First-principles data

crystal & symmetry & theory & result \\
\hline
triclinic Cu2MnO5 & P-1, No. 2 & r2SCAN+U shifted to the HSE06 gap & refractive index at long wavelengths 3.33; electronic permittivity 11.1; refractive index at 589 nm 2.65; birefringence at long wavelengths 0.635; birefringence at 589 nm 1.550; onset of direct absorption at 1 per μm 1.35 eV \\
orthorhombic CuP4N7 & Pmn21, No. 31 & r2SCAN shifted to the HSE06 gap & refractive index at long wavelengths 2.01; electronic permittivity 4.05; refractive index at 589 nm 2.05; birefringence at long wavelengths 0.110; birefringence at 589 nm 0.125; Abbe number 35 \\
cubic Cs2LiY(BH4)6 & Fm-3, No. 202 & r2SCAN shifted to the HSE06 gap & refractive index at long wavelengths 1.67; electronic permittivity 2.79; refractive index at 589 nm 1.69; Abbe number 42; onset of direct absorption at 1 per μm 6.29 eV; calculated onset above band gap 0.00 eV \\
tetragonal Zn3BeO4 & I-42m, No. 121 & r2SCAN shifted to the HSE06 gap & refractive index at long wavelengths 1.88; electronic permittivity 3.53; refractive index at 589 nm 1.92; birefringence at long wavelengths 0.000; birefringence at 589 nm 0.001; Abbe number 24 \\